A defect pair of oxygen incorporated on the arsenic sublattice and a gallium-site vacancy in GaAs (charge 0, spin 1, about Cs symmetry, nucleus: As with 4 Ga at 2.45 to 2.48 Å, 4.13 Å from the atom with the most spin, mean of 2 alike) was studied in r2SCAN on HSE06 geometries (remark: the isotropic part lacks core polarization; in a test radical the isotropic part was over 25% off the all-electron value), where its A_iso(⁷⁵As) equals 14.9 MHz and its ⁷⁵As dipolar hyperfine coupling A_dip (A∥ = A_iso + 2A_dip) equals 7.60 MHz.
A defect pair of arsenic on a lattice site and zinc on a lattice site in Si (charge +1, spin 1, about C3v symmetry, nucleus: As with 3 Si at 2.39 Å and 1 Zn at 2.44 Å, part of the defect, 2.44 Å from the atom with the most spin) was studied in DD-PBE0 on HSE06 geometries (remark: the ground state is unsure; probably depends on the cell's size; rough, as it's sensitive to the k-mesh; the isotropic part lacks core polarization), where its A_iso(⁷⁵As) equals -15.2 MHz and its ⁷⁵As dipolar hyperfine coupling A_dip (A∥ = A_iso + 2A_dip) equals -1.56 MHz.